Computed values

crystal & space group & case & functional & calculated band gap [eV] \\
\hline
Rb$_{2}$AgAuH$_{6}$ & I4/mmm & (100) face, 8.7 Å film & HSE06 & 3.51 \\
BeCdHgTe$_{3}$ & Cm & (010) face, 6.5 Å film & r2SCAN & 1.76 \\
Sc3Pd2 & P4/mmm & (101) surface, 12.8 Å film & HSE06 & 0.00 \\
Ni$_{3}$AuIn$_{8}$ & Ibam & - & PBEsol & 0.00 \\